Computed values

At the r²SCAN level, K2NpTa3O12 in R-3m shows a calculated direct gap E_g,dir with spin-orbit coupling included of 0.79 eV.

At the r²SCAN+rVV10 level, RbCuTeBr6 in C2 shows a calculated direct gap E_g,dir with spin-orbit coupling included of 1.15 eV.

According to r²SCAN+rVV10, HgC12N6H8Br2 in P-1 has a calculated direct gap E_g,dir with spin-orbit coupling included of 1.34 eV.

According to r²SCAN+rVV10, KYHgS3 in Cmcm has a calculated direct gap E_g,dir with spin-orbit coupling included of 2.22 eV.

According to r²SCAN, GeOsS in Pmn21 has a calculated direct gap E_g,dir with spin-orbit coupling included of 0.97 eV.

At the r²SCAN level, Zn3TeO6 in R3 shows a calculated direct gap E_g,dir with spin-orbit coupling included of 2.03 eV.

According to r²SCAN, AuRh(SO4)2 in C2/m has a calculated direct gap E_g,dir with spin-orbit coupling included of 1.22 eV.

At the r²SCAN+rVV10 level, Ra2H2Te in I4/mmm shows a calculated direct gap E_g,dir with spin-orbit coupling included of 1.93 eV.